First-principles data

formula, case, functional, remark, result
subsurface interstitial O under the Ru(0001) surface, "1.7 O atoms/nm², most stable site 2.15 to 4.3 Å deep", BEEF-vdW on rescaled rev-vdW-DF2 geometries, the same calculation in rev-vdW-DF2 missed its lab check on pure metals, "absorption energy (O taken from gaseous H2O minus H2, negative if exothermic) 3.73 eV; energy relative to O on the surface 4.18 eV"
interstitial C in the subsurface of Si-terminated Mo3Si(110), "1.5 C atoms/nm², lowest-energy site 2.15–4.3 Å below the surface", r²SCAN+rVV10 on rescaled rev-vdW-DF2 geometries, the same calculation in rev-vdW-DF2 missed its lab check on pure metals, "absorption energy (C taken from gaseous CH4 minus 2 H2, negative if exothermic) 4.20 eV; energy relative to C on the surface 1.56 eV"